DFT results

Task: estimate the PET-MAD-S 1.6 (machine-learned potential) result for Mg2TeH2 [I4/mmm].
Answer: volume 14.8 Å³/atom